Cd3Zn5S8 (space group P3m1)
functional: DFT-PBEsol
formation energy per atom: -0.71 eV/atom

Al2 Ga1 N3 (space group Cm, no. 8), Cm order with 39% unlike pairs
functional: DFT-PBEsol
formation energy per atom: -1.22 eV/atom